Computed values

Within r²SCAN+rVV10, Tl2GeOS2 (space group P-1) is found to have an electron density of states mass of 1.6 m_e, an effective density of conduction states at 300 K of 5.1e+19 per cm³, a distance to the next conduction band of 0.14 eV, a hole mass of 1.1 m_e, a hole density of states mass of 1.2 m_e and an effective density of valence states at 300 K of 3.4e+19 per cm³. MnPtCu14 (space group Amm2) was studied in r2SCAN meta-GGA, where its sizes of spin moments (with spin-orbit coupling, Mn) equals 3.89 μB. trigonal thallium cadmium rhodium chloride (TlCdRhCl$_6$) (space group P312, #149) was studied in r²SCAN + SOC, where its valence spin splitting equals 130 meV and its conduction spin splitting equals 67 meV. Within r²SCAN shifted to the HSE06 gap, monoclinic tin fluoride (Sn$_5$F$_{12}$) (space group P2$_1$/c, #14) is found to have a refractive index at long wavelengths of 1.73, an electronic permittivity of 2.99, a refractive index at 589 nm of 1.77, a birefringence at long wavelengths of 0.024, a birefringence at 589 nm of 0.029 and a Abbe number of 26. Within r²SCAN+U, Mg30MnFeO32 (space group P4/mmm) is found to have a mean Bader basin volume (Mg) of 4.5 Å³, a mean Bader basin volume (Mn) of 9.0 Å³, a mean Bader basin volume (Fe) of 8.9 Å³ and a mean Bader basin volume (O) of 14.0 Å³. GdMgAg (space group P-62m) was studied in r2SCAN meta-GGA, where its quadrupole coupling size (Mg) equals 1.63 MHz and its highest NQR line (Mg) equals 0.488 MHz. hexagonal intermetallic FeIrGa (space group P-62m, #189) was studied in r2SCAN meta-GGA, where its bulk modulus equals 190 GPa. monoclinic barium magnesium gallium phosphide (Ba$_2$MgGa$_2$P$_4$) (space group C2/m, #12) was studied in r2SCAN meta-GGA, where its elastic constant (C46) equals 8.0 GPa. monoclinic intermetallic Mg$_8$Ir$_2$Zn (space group C2/m, #12) was studied in r2SCAN meta-GGA, where its elastic constant (C44) equals 46.0 GPa, its elastic constant (C55) equals 15.6 GPa, its elastic constant (C66) equals 50.0 GPa, its elastic constant (C15) equals -14.5 GPa, its elastic constant (C25) equals 5.9 GPa and its elastic constant (C35) equals 0.3 GPa. orthorhombic barium indium nitride (Ba$_7$In$_3$N$_2$) (space group Cmmm, #65) was studied in r2SCAN meta-GGA, where its volume equals 35.0 Å³ per atom. Within r2SCAN meta-GGA, monoclinic HfTi$_2$NiPd$_3$As$_4$ (space group Pm, #6) is found to have a states at the Fermi level per eV per atom of its element (Hf 5d) of 0.14, a states at the Fermi level per eV per atom of its element (Ti 3d) of 0.37, a states at the Fermi level per eV per atom of its element (Ni 3d) of 0.17, a states at the Fermi level per eV per atom of its element (Pd 4d) of 0.066, a states at the Fermi level per eV per atom of its element (As 4s) of 0.004 and a states at the Fermi level per eV per atom of its element (As 4p) of 0.067. tetragonal cesium cadmium chromium chloride (Cs$_2$CdCrCl$_6$) (space group I4/mmm, #139) was studied in r²SCAN+U+rVV10, where its hole mass (in the ab plane) equals 1.9 m_e and its hole mass (along c) equals 1.1 m_e. Rb3Ho3HfS8 (space group R-3m) was studied in r²SCAN+rVV10, where its nearest neighbours (Hf–S) equals 2.58 Å, its nearest neighbours (Ho–S) equals 2.71 Å and its nearest neighbours (Rb–S) equals 3.29 Å. Within r2SCAN meta-GGA, Sr3Au2Sn7 (space group P2/m) is found to have a states at Fermi level with spin-orbit coupling of 0.32 per eV per atom. Within r2SCAN meta-GGA, orthorhombic intermetallic Fe$_2$Pd$_3$Pt$_2$ (space group Cmmm, #65) is found to have an energy of formation of -0.18 eV per atom. monoclinic thallium barium sulfide (Tl$_2$Ba$_2$S$_3$) (space group C2/m, #12) was studied in r²SCAN+rVV10, where its electron mass (along b) equals 0.42 m_e, its electron mass (at 8° from a) equals 0.97 m_e and its electron mass (at 8° from the normal to the ab plane) equals 1.4 m_e.